Simulation summary

According to optB86b-vdW, PdSb$_2$ (palladium diantimonide) [Pnnm, no. 58] (uniaxially strained by +2.4% along [010], zero transverse strain) has a density of states within about 0.2 eV of the Fermi energy of 0.417 states/eV per atom, a strain energy of 6.909 meV per atom and an axial stress under uniaxial loading (tensile positive) of 3.724 GPa.